Simulation summary

amorphous SiO$_2$ with 1.4 × 10¹⁴ free OH groups/cm², etch step (*O)2SiF2 + HF(g) → (*O)SiF3 + *OH (HF breaking the Si-O back bond; once the site has reacted with 1 HF), at the silicon atom that originally has 1.58 and 1.58 Å Si-F bonds and 1.59 and 1.61 Å Si-O bonds, losing the 1.59 Å bond, 1.45 nm² per cell by HSE06-D3(BJ)//r2SCAN+rVV10 (remark: not checked against measurements; one patch of a glass that a learned potential made; one site of one small amorphous model; the surface is metastable, as it has a lower form) -> E$_{ads}$ of the reactant (negative if bound) -0.44 eV
corundum (Al$_2$O$_3$), Ge substituting for Al next to Ge substituting for Al, charge -1, spin 1/2, about C1 symmetry, nucleus: Al with 6 O at 1.82 to 1.99 Å, 2.85 Å from the atom with the most spin by DD-PBE0 on HSE06 geometries (remark: this charge is never the stable one; the isotropic part lacks core polarization) -> ²⁷Al isotropic hyperfine coupling constant -4.91 MHz, axial part b of the aluminum-27 hyperfine interaction (A∥ = A$_{iso}$ + 2b) 0.49 MHz
clean (111) surface of palladium, C atom (in C2H5; bonded to 3 H and C; one of 2 alike) of reacted GaEt3 (split into C2H5Ga (on Pd) and 2 × C2H5 (on Pd)), areal coverage of 0.95 per square nanometer by r2SCAN+rVV10 (remark: other products may be lower) -> length of the shortest carbon–hydrogen bond 1.09 Å, length of the longest carbon–hydrogen bond 1.10 Å, interatomic distance between bonded C atoms 1.51 Å, height along the surface normal, measured from the adsorbate-free slab's topmost heavy atom 2.9 Å
TaN (space group P-6m2), cleavage through a sheet of Mn on Ta sites in the (10-10) plane, WC-type structure, 2.95 Mn per nm² or 1 per 4 primitive cells of the plane, neutral cell, cut between atomic planes 1.70 Å apart, with N outermost on one side and Ta on the other by r2SCAN+rVV10 on r2SCAN geometries (remark: not checked against measurements; r2SCAN probably overstates the clean faces' magnetism) -> change in rigid work of separation per Mn atom relative to the pure crystal -2.46 eV, σ$_{max}$ of the rigid traction–separation curve (estimated at the r²SCAN peak position) 52.7 GPa, relative change in maximum cleavage stress with respect to the pristine crystal, estimated at the separation where the r²SCAN traction peaks -18.9 %